First-principles data

[r²SCAN+rVV10] VWMoGe6 (Fmm2), (100) slab, film thickness 4.6 Å: WF = 4.56 eV